hexagonal Ti2Ni3Zn in P63/mmc, No. 194, (11-20) face / r²SCAN / surface energy 2.1 J m-2
orthorhombic V12Ga3Ge in Pmmm, No. 47, (010) face / r²SCAN / surface energy 2.2 J m-2
orthorhombic Ni3B in Pnma, No. 62, (120) face, non-spin-polarized / r2SCAN+rVV10 / surface energy 3.1 J m-2
triclinic GaTi8Nb8Sb7O48 in P1, No. 1, (1-10) face / r²SCAN / surface energy 0.8 J m-2
monoclinic Zr2NiGe2 in C2/m, No. 12, (001) face, non-spin-polarized / LDA / surface energy 2.0 J m-2
tetragonal Hf2Ni2Pd in P4/mbm, No. 127, (210) face, non-spin-polarized / r²SCAN / surface energy 2.1 J m-2
rhombohedral RbKCl2 in R-3m, No. 166, (10-17) face / r²SCAN / surface energy 0.2 J m-2
Cd4BeTe5 in I-4, (100) surface / r2SCAN+rVV10 / surface energy 0.5 J m-2
orthorhombic Cs2ZrO3 in Cmcm, No. 63, (110) face / r²SCAN / surface energy 0.3 J m-2
L10 TiGa in P4/mmm, No. 123, (101) face / LDA / surface energy 1.9 J m-2
orthorhombic Y11Ir4Tl9 in Cmmm, No. 65, (100) face / r²SCAN / surface energy 1.0 J m-2
Cu2Al2Te3Se in C2, (001) surface / r2SCAN+rVV10 / surface energy 0.6 J m-2
tetragonal AgMg2InTe4 in I-42m, No. 121, (102) face / r²SCAN / surface energy 0.3 J m-2
orthorhombic Sr4GaSb in Pnma, No. 62, (001) face / r2SCAN+rVV10 / surface energy 0.7 J m-2
tetragonal CeCo2Si2 in I4/mmm, No. 139, (001) face / r²SCAN / surface energy 1.6 J m-2
CdZnSn2As4 in I-4, (103) surface / r²SCAN / surface energy 0.7 J m-2